Computed values

Calculations on a neutral Ta-on-Hf antisite in HfTa5C6 (space group P-3m1) (48-atom cell, from the pure elements) with r2SCAN meta-GGA yield a formation enthalpy of 0.9 eV. With HSE06 hybrid DFT, we obtain for Si7Sn5 (space group Pmm2) a calculated width of the largest electronic gap close to E_F of 0.359 eV and a calculated ε(lowest unoccupied) − ε(highest occupied) of 0.359 eV. Calculations on the (110) surface of SrAsH (space group P21/m) (6.3 Å film) with r2SCAN+D3(BJ)+SOC (remark: doubtful: it includes the strain energy of another functional's geometry) yield a specific surface energy of 0.5 J/m². With HISS, we obtain for a neutral hafnium vacancy defect (Vac_Hf) in GeHfIr (space group P63mc) (calculated in a cell of 36 atoms) a DOS near E_F (about ±0.4 eV) of 0.432 states/eV per atom. Calculations on a tin-for-bismuth substitution (Sn_Bi) in BiCa4NSe (space group Cmcm) (site fraction 1/4) with DFT-LDA yield a calculated width of the largest electronic gap close to E_F of 0.471 eV and a calculated ε(lowest unoccupied) − ε(highest occupied) of 0.000 eV. Experiment gives undoped GaS (P63/mmc) a band gap of 2.5 eV. Calculations on Ge substituting for S in beta-GaS (space group P63/mmc) (1 in 16) with DFT-LDA yield a calculated width of the largest electronic gap close to E_F of 0.260 eV and a calculated ε(lowest unoccupied) − ε(highest occupied) of 0.037 eV. Calculations on Ag2O4SiZn (space group I-4) with r2SCAN meta-GGA yield a heat of formation of -1.6 eV per atom. With PET-OMat-S+D3(BJ) (machine-learned potential), we obtain for Rb6Na2Au4Bi3Sb (space group Cm) a cell volume per atom of 35 A^3/atom.